Computed values

Q: What does r2SCAN+rVV10 give for SbI3 adsorbed on α-cristobalite SiO2(101) with 4.9 single silanols per nm² (coverage 0.61 per nm², intact)?
A: The closest H···I hydrogen-bonding contact, surface O-H as donor is 2.71 angstrom and the largest change in I-Sb bond length on adsorption is 0.065 angstrom.

Q: What does HSE06 on r2SCAN geometries give for an O atom (bonded to 1 In and 2 Ga at 1.82 to 2.25 Å) in amorphous In-Ga-Zn oxide (In:Ga:Zn = 2:2:1) (defect-free, quenched sample 7) (remark: such values missed their lab check; a learned potential made the glass)?
A: The ¹⁷O quadrupole coupling constant (C_Q) is 4.65 MHz.

Q: What does r2SCAN give for Pca2₁ ZrO2 with 6.25% Y on cation sites, compensated by vacancies on 1.56% of O sites ((001) film, equibiaxial strain -1%, one SQS realization, cell contents Zr30Y2O63) (remark: not checked against measurements)?
A: The unit-cell dimension a is 5.243 angstrom, the cell length b is 5.037 angstrom and the lattice parameter c is 5.159 angstrom.

Task: estimate the PBEsol result for LiTaO3 (lithium tantalum oxide) in R3c (LiNbO3-type, uniaxial tension along [2-1-13], other stress components relaxed) (remark: the same calculation in r2SCAN missed its lab check).
Answer: ideal tensile strength (first maximum of the true stress) 13.2 GPa

Q: What does r2SCAN + T-matrix and Boltzmann transport give for indium substituting for aluminum in corundum (Al2O3) (neutral, defect concentration 1 × 10²⁰ cm⁻³) (remark: this method missed its lab check)?
A: The average phonon-defect relaxation rate 1/τ at 2 THz, mass mismatch only is 1.0 ns⁻¹, the average phonon-defect relaxation rate 1/τ at 3 THz, mass mismatch only is 8.7 ns⁻¹, the average phonon-defect relaxation rate 1/τ at 4 THz, mass mismatch only is 75 ns⁻¹, the average phonon-defect relaxation rate 1/τ at 6 THz, mass mismatch only is 160 ns⁻¹, the average phonon-defect relaxation rate 1/τ at 8 THz, mass mismatch only is 79 ns⁻¹ and the average phonon-defect relaxation rate 1/τ at 12 THz, mass mismatch only is 42 ns⁻¹.

Q: What does LAK on r2SCAN geometries give for an In atom (neighbours O at 2.15, 2.17, 2.18, 2.19 and 2.20 Å; nearest metal Ga at 3.06 Å; 4.1 Å from the defect) at an O vacancy (charge +1; the missing O was bonded to 1 In and 2 Ga; nearest metals In at 1.6 Å, Ga at 2.6 Å, Ga at 3.1 Å, Zn at 3.3 Å and Ga at 3.4 Å) in amorphous In-Ga-Zn-O (In:Ga:Zn = 1:4:1) (remark: a learned potential made the glass; this form is never the stable one in HSE06)?
A: The l = 0 component of the spin population in the atom's PAW augmentation sphere is 0.004 electrons, the atomic p spin population (PAW sphere) is -0.001 electrons and the d spin density integrated over the atom's PAW sphere is 0.001 electrons.

Task: estimate the RPBE//rev-vdW-DF2 result for ZrCl3 (zirconium chloride) in P63/mcm (remark: not checked against measurements; has imaginary modes; open d shells are described poorly without a U).
Answer: formation energy -1.7 eV per atom
Measurements on ZrCl3 (phase not stated) find a formation enthalpy of -171 kcal/mol (298 K).

Task: estimate the ωB97M-V//r2SCAN+rVV10 result for thiophene adsorbed on amorphous Si3N4 with 4.3 NH2 and 4.3 NH per nm² (adsorbed without dissociation, 0.86/nm²) (remark: not checked against measurements; one small patch, and a learned potential made the glass; the surface is metastable, as it has a lower form).
Answer: E_ads (negative for stable adsorption) -0.61 eV

Task: estimate the r2SCAN+rVV10//rev-vdW-DF2 result for the CH3NC(CH3)NCH2 + O → CH3NC(CH3)NCH + OH reaction with all species adsorbed on Ru(0001) (remark: not checked against measurements).
Answer: reaction energy at infinite separation of the adsorbed species 0.58 eV

Task: estimate the r2SCAN+rVV10 result for iridium cluster (n = 6) on a bare TiN(111) substrate with an titanium-terminated surface (best structure from the search, no reaction with the substrate) (remark: this method missed its lab check; a larger cell may hold a lower, longer shape; the slab's magnetism may be an artefact).
Answer: E_f/atom, referenced to the bulk metal -0.42 eV, energy released per atom on forming the adsorbed cluster from free gas-phase atoms (positive if exothermic) 8.00 eV, E_4 + E_2 − EN (adsorbed clusters, N the total number of atoms) 0.16 eV and E_3 + E_3 − EN (adsorbed clusters, N the total number of atoms) 0.21 eV

Task: estimate the r2SCAN + Boltzmann transport result for HfCo2Si2 (hafnium cobalt silicide) in I4/mmm (remark: this method missed its lab check).
Answer: a-axis electron mean free path at 295 K, ρλ/ρph 9.47 nm, λc at 295 K, electron mean free path from (ρλ)_c/ρph,c 11.5 nm, current-weighted average electronic mean free path in the a direction at 295 K 10.9 nm and electron mean free path along [001], weighted by contribution to the current, at 295 K 12.1 nm

Task: estimate the PBEsol (partly with r2SCAN force constants) + T-matrix and Boltzmann transport result for Sb on Ga's site in zinc-blende GaP in F-43m (charge +2, no free-carrier scattering, 1e20 defects/cm³, 300 K, relaxation-time approximation) (remark: the same calculation in r2SCAN missed its lab check on dopants that give free carriers; the defect's scattering is probably a little low).
Answer: phonon frequency f_50 at 50% of the accumulated κph 1.6 THz and phonon MFP at 50% thermal conductivity accumulation 550 nm